First-principles data

With HSE06 ΔSCF on r2SCAN+rVV10 geometries, we obtain for a B atom (in BCl2; bonded to 2 Cl, and to N of the surface) of reacted BCl3 (split into BCl2 (on Al and N) and Cl (on Al)) on clean AlN(10-10) (surface concentration Γ = 1.08 nm⁻²) (remark: not checked against measurements; other products may be lower; less sure, as electrons probably drifted into a level that the hole pulls down) a core-level B 1s binding-energy shift (relative to B bonded to 3 Cl in gaseous BCl3) of -1.89 eV.
Calculations on a B atom (in BCl2; bonded to 2 Cl, and to O of the surface) of reacted BCl3 (split into BCl2 (on O and Ru) and Cl (on Ru)) on Ru(0001) with a quarter monolayer of atomic oxygen adsorbed at hcp hollows in a (2×2) arrangement (surface concentration Γ = 0.99 nm⁻²) with RPBE ΔSCF on r2SCAN+rVV10 geometries (remark: not checked against measurements; other products may be lower) yield a core-level B 1s binding-energy shift (relative to B bonded to 3 Cl in gaseous BCl3, after adding the adsorbate-free surface's work function) of -3.44 eV.
Calculations on a B atom (bonded to 3 F, and to O of the surface) of intact adsorbed BF3 on Si(100)-(2×1) with every dimer capped by one OH and one H, the OH groups aligned on one side of the row (surface concentration Γ = 0.85 nm⁻²) with HSE06 ΔSCF on r2SCAN+rVV10 geometries (remark: not checked against measurements) yield a core-level B 1s binding-energy shift (relative to B bonded to 3 F in gaseous BF3) of -3.88 eV.
With PBEsol ΔSCF on r2SCAN+rVV10 geometries, we obtain for a B atom (bonded to 3 F, and to O of the surface) of intact adsorbed BF3 on amorphous HfO2 with 6.7 OH groups/nm² (surface concentration Γ = 0.84 nm⁻²) (remark: not checked against measurements; one small patch, and a learned potential made the glass; a bond of the surface opens) a core-level B 1s binding-energy shift (relative to B bonded to 3 F in gaseous BF3) of -4.23 eV.
Calculations on the B self-interstitial (B_i) in cubic BN (charge +1, atom: B with 1 B at 1.43 Å and 2 N at 1.43 Å, part of the defect) with HSE06 ΔSCF on r2SCAN geometries (remark: such values missed their lab check, which had only other elements) yield a core-level B 1s binding-energy shift (relative to the perfect crystal) of -0.76 eV.
With r2SCAN ΔSCF on r2SCAN+rVV10 geometries, we obtain for a B atom (bonded to 3 H, and to N of the surface) of intact adsorbed BH3 on Si3N4(0001) (β phase, NH2: 6.0 nm⁻², NH: 6.0 nm⁻²) (surface concentration Γ = 0.67 nm⁻²) (remark: not checked against measurements) a core-level B 1s binding-energy shift (relative to B bonded to 3 H in gaseous BH3) of -5.83 eV, an initial-state part of the B 1s shift (relative to B bonded to 3 H in gaseous BH3) of -3.19 eV and a final-state (screening) part of the B 1s shift (relative to B bonded to 3 H in gaseous BH3) of -2.64 eV.
With HSE06 ΔSCF on r2SCAN+rVV10 geometries, we obtain for a B atom (in B2H6; bonded to 4 H) of reacted B2H6 (rearranged) on amorphous Al2O3 with 7.2 OH groups/nm² (surface concentration Γ = 0.90 nm⁻²) (remark: not checked against measurements; one small patch, and a learned potential made the glass; the surface is metastable, as it has a lower form; other products may be lower) a core-level B 1s binding-energy shift (relative to B bonded to 4 H and B in gaseous B2H6) of -3.20 eV.
With r2SCAN ΔSCF, we obtain for a substitutional O atom neighboring a substitutional B atom (O_C–B_C) in C in Fd-3m, no. 227 (charge +1, atom: B with 3 C at 1.55 Å and 1 O at 1.69 Å, part of the defect) (remark: such values missed their lab check, which had only other elements) a core-level B 1s binding-energy shift (relative to B on C's site at charge -1) of 3.87 eV, an initial-state part of the B 1s shift (relative to B on C's site at charge -1) of 3.68 eV and a final-state (screening) part of the B 1s shift (relative to B on C's site at charge -1) of 0.19 eV.
Calculations on a B atom (bonded to 3 N at 1.44 Å; 1.8 Å into the h-BN from the interface) in a stack of h-BN on monolayer WSe2 with PBEsol ΔSCF on HSE06+D3(BJ) geometries (remark: atoms' shifts narrowly missed their lab check; one small model of the interface) yield a core-level B 1s binding-energy shift (relative to the mean line inside the h-BN) of -0.08 eV, an initial-state part of the B 1s shift (relative to the mean line inside the h-BN) of 0.01 eV and a final-state (screening) part of the B 1s shift (relative to the mean line inside the h-BN) of -0.09 eV.
Calculations on a B atom (in B2H5; bonded to 4 H and B) of reacted B2H6 (split into B2H5 (on Ni and Si) and H (on Si)) on bare (010) surface of NiSi (space group Pnma, b < a and b < c) (surface concentration Γ = 0.89 nm⁻²) with r2SCAN ΔSCF on r2SCAN+rVV10 geometries (remark: not checked against measurements; the thin slab distorts; the surface is metastable, as it has a lower form; other products may be lower) yield a core-level B 1s binding-energy shift (relative to B bonded to 4 H and B in gaseous B2H6, after adding the adsorbate-free surface's work function) of -2.84 eV, an initial-state part of the B 1s shift (relative to B bonded to 4 H and B in gaseous B2H6, after adding the adsorbate-free surface's work function) of 0.22 eV and a final-state (screening) part of the B 1s shift (relative to B bonded to 4 H and B in gaseous B2H6, after adding the adsorbate-free surface's work function) of -3.06 eV.
Calculations on substitutional Sn on the Si site neighboring substitutional B on the Si site (Sn_Si–B_Si) in alpha-quartz O2Si in P3221, no. 154 (charge -1, atom: B with 4 O at 1.46 to 1.48 Å, part of the defect) with PBEsol ΔSCF on r2SCAN geometries (remark: such values missed their lab check, which had only other elements) yield a core-level B 1s binding-energy shift (relative to B on Si's site at charge -1) of -0.19 eV.
Calculations on a B atom (in BH2; bonded to 2 H, and to 4 W of the surface) of reacted B2H6 (split into BH3 (on W), BH2 (on W) and H (on W)) on pristine tungsten (110) substrate (surface concentration Γ = 0.88 nm⁻²) with PBEsol ΔSCF on r2SCAN+rVV10 geometries (remark: not checked against measurements; other products may be lower) yield a core-level B 1s binding-energy shift (relative to B bonded to 4 H and B in gaseous B2H6, after adding the adsorbate-free surface's work function) of -3.50 eV.